DFT results

Calculations on the (1 1 0) face of lithium orthoplumbate (Li4PbO4) (No. 63) (outermost layer Li, subsurface 2 Li) with r2SCAN meta-GGA yield a γ_surf of 0.5 J/m2. With r2SCAN meta-GGA, we obtain for the (001) surface of Ba3Tb2O5Cl2 (I4/mmm) (ending in Cl over Ba) a γ_surf of 0.2 J/m2. Calculations on the (1 0 1) face of tristrontium silicate (Sr3SiO5) (No. 140) (outermost layer half a layer of O, subsurface O and Sr) with r2SCAN meta-GGA yield a γ_surf of 1.0 J/m2. Calculations on the (111) surface of La2MgRhO6 (P21/c) (ending in 4 O over O) with r2SCAN meta-GGA yield a γ_surf of 1.4 J/m2.